First-principles data

Within r²SCAN, Pd₂Al (space group I4/mmm) is found to have an average volume per atom of 14.3 Å³ per atom.
Within r²SCAN, Zn substituting for Si in CaRh₂GaSi (space group I4mm) (on 1 of 5 sublattice sites) is found to have a substitutional energy of 1.64 eV.
Within HISS, the (010) facet of MgBeSe₂ (space group Cm) (9.6-Å-thick slab) is found to have a calculated energy band gap of 3.98 eV.
The (010) facet of GaAl₂P₂Sb (space group Cm) (6.0-Å-thick slab) was studied in HSE, where its calculated E_g^dir equals 1.038 eV.
A neutral missing Ru atom (next to 6 Ru and 8 Ta) in Ta₃Ru₄Cu (space group Pmmm) (32 atoms per supercell) was studied in BEEF-vdW, where its DOS near E_F (about ±0.4 eV) equals 0.440 states/eV per atom.
Within LDA, Pb substituting for Ag in elpasolite Cs₂AgBiCl₆ (on 1 of 4 sublattice sites) (remark: doubtful) is found to have a net μ_spin per cell of 0.001 μB and a maximum atom-resolved spin moment of 0.000 μB.
Zn substituting for Al (site 2 of 7) in InAl7As8 (space group R3m) (1 in 21) was studied in LDA (remark: doubtful: it includes the strain energy of another functional's geometry), where its substitutional energy equals 1.30 eV.
W substituting for Sr in rock-salt SrO (space group Fm-3m) (1 in 16) was studied in r²SCAN, where its net μ_spin per cell equals 1.999 μB and its maximum atom-resolved spin moment equals 1.944 μB.
Within r2SCAN+rVV10, Pt substituting for Pd (9-fold site) in CaPd4Ga6 (space group P-6m2) (1 in 12) is found to have a DOS near E_F (about ±0.4 eV) of 0.338 states/eV per atom.
Within MACE-MPA-0 (machine-learned potential), AgAlSiTeSe₃ (space group P1) is found to have an average volume per atom of 27.1 Å³ per atom.
Cu substituting for Pd in antiperovskite Co₃PdN (on 1 of 8 sublattice sites) was studied in HSEsol, where its DOS near E_F (about ±0.4 eV) equals 0.184 states/eV per atom, its spin polarisation in the vicinity of the Fermi level equals -64.68 %, its net μ_spin per cell equals 46.84 μB and its maximum atom-resolved spin moment equals 2.008 μB.
Within r2SCAN+D3(BJ)-ATM, USeO5 (space group P21/m) (remark: doubtful) is found to have an average electron effective mass of 8.14 m_e.
The (110) facet of pyrite-type GeN₂ (9.9-Å-thick slab) was studied in TPSS (remark: doubtful: it includes the strain energy of another functional's geometry), where its surface energy equals 2.34 J/m2.
Within GGA-PBEsol, Ca₆Sn₂O (space group Fm-3m) is found to have a bulk modulus B_0 of 43 GPa.
Within r²SCAN, a neutral Fe-on-Ga antisite in FeCo2Ga4 (space group I4/mmm) (28-atom cell) (remark: doubtful: two programs disagree under PBEsol) is found to have a DOS near E_F (about ±0.4 eV) of 0.449 states/eV per atom, a net μ_spin per cell of 2.292 μB and a maximum atom-resolved spin moment of 3.078 μB.
The (10-11) surface of Fe8Al3 (space group R-3m) (3.4 Å film) was studied in GGA-PBEsol, where its mean nearest-neighbour distance equals 2.307 Å, its distance between the top and bottom atomic planes of the slab equals 2.943 Å and its shortest nearest-neighbor distance equals 2.188 Å.